Simulation summary

With ωB97M(2)//PBE0-D3(BJ), we obtain for the gas-phase reaction Hf(CF3)Cl3 → HfCl3 + CF3 (remark: not checked against measurements) a BDE at 298 K of 300.1 kJ mol⁻¹.

Calculations on the gas-phase reaction Cr(C6H6)(CO)3 → Cr(C6H6)(CO)2 + CO with ωB97M-V//PBE0-D3(BJ) (remark: this method missed its lab check; unsure, as CCSD(T) disagrees; a ground state's spin is unsure) yield a BDE at 298 K of 172.7 kJ mol⁻¹, a free energy change ΔG for the reaction at 298 K, 1 bar of 120 kJ mol⁻¹, a free energy change ΔG for the reaction at 500 K, 1 bar of 83 kJ mol⁻¹ and a free energy change ΔG for the reaction at 700 K, 1 bar of 47 kJ mol⁻¹.

Calculations on the gas-phase reaction PtF4 → PtF3 + F with PBE0-D3(BJ) (remark: not checked against measurements; spin-orbit coupling is treated only roughly) yield a BDE at 298 K of 287.7 kJ mol⁻¹ and a ΔS(298 K, 1 bar) for the reaction of 151 J/(mol K).

Calculations on the gas-phase reaction Mg(SiMe3)2 → Mg(SiMe3) + SiMe3 with CCSD(T)//PBE0-D3(BJ) (remark: not checked against measurements) yield a BDE at 298 K of 228.8 kJ mol⁻¹.

With ωB97M(2)//PBE0-D3(BJ), we obtain for the gas-phase reaction InH2Et → InHEt + H (remark: not checked against measurements) a BDE at 298 K of 298.3 kJ mol⁻¹.

With ωB97M-V//PBE0-D3(BJ), we obtain for the gas-phase reaction LaCp2(OH) → LaCp2 + OH (remark: not checked against measurements) a BDE at 298 K of 529.0 kJ mol⁻¹, a free energy change ΔG for the reaction at 298 K, 1 bar of 494 kJ mol⁻¹, a free energy change ΔG for the reaction at 500 K, 1 bar of 469 kJ mol⁻¹ and a free energy change ΔG for the reaction at 700 K, 1 bar of 444 kJ mol⁻¹.

With ωB97M-V//PBE0-D3(BJ), we obtain for the gas-phase reaction SeEtCl → SeCl + Et a BDE at 298 K of 253.6 kJ mol⁻¹, a free energy change ΔG for the reaction at 298 K, 1 bar of 204 kJ mol⁻¹, a free energy change ΔG for the reaction at 500 K, 1 bar of 170 kJ mol⁻¹ and a free energy change ΔG for the reaction at 700 K, 1 bar of 137 kJ mol⁻¹.

Calculations on the gas-phase reaction Ti(SiCl3)(NMe2)3 → Ti(NMe2)3 + SiCl3 with CCSD(T)//PBE0-D3(BJ) (remark: not checked against measurements) yield a BDE at 298 K of 306.4 kJ mol⁻¹.